[HSE06 on r2SCAN geometries] amorphous form of InGaZnO4, Zn atom (neighbours O at 1.86, 1.97, 2.01 and 2.06 Å; H at 1.85 Å; nearest metal Zn at 2.81 Å; 1.85 Å from the defect) at interstitial H (charge 0; as H on metal; nearest metals Zn at 1.9 Å, In at 2.7 Å, Ga at 2.9 Å, Ga at 3.2 Å and In at 3.2 Å) (remark: a learned potential made the glass; the structure isn't a minimum in HSE06; this form is never the stable one in HSE06): spin-up minus spin-down s-electron count in the atomic PAW sphere = -0.012 electrons, α minus β p-electron population in the atom's PAW sphere = 0.003 electrons, net spin of d character in the atom's projector augmented-wave sphere = 0.054 electrons
[HSE06 on r2SCAN geometries] amorphous oxide of Ga and Zn in the atomic ratio 1:1, Ga atom (neighbours O at 1.83, 1.83 and 1.86 Å; nearest metal Ga at 2.83 Å; 4.89 Å from the defect) with the most spin in its sphere at an O vacancy holding one H (charge 0; as H on metal; the missing O was bonded to 2 Ga and 1 Zn; nearest metals Zn at 1.9 Å, Ga at 1.9 Å, Ga at 2.3 Å, Zn at 3.3 Å and Ga at 3.3 Å) (remark: a learned potential made the glass; this form is never the stable one in HSE06): spin-up minus spin-down s-electron count in the atomic PAW sphere = 0.056 electrons, α minus β p-electron population in the atom's PAW sphere = 0.096 electrons, net spin of d character in the atom's projector augmented-wave sphere = 0.014 electrons